Nb3Ag intermetallic (Cmmm, No. 65)
functional: DFT-r2SCAN
net magnetization: 0.00 μB/atom

KAsP2O7 (C2, No. 5)
functional: DFT-r2SCAN
net magnetization: 0.00 μB/atom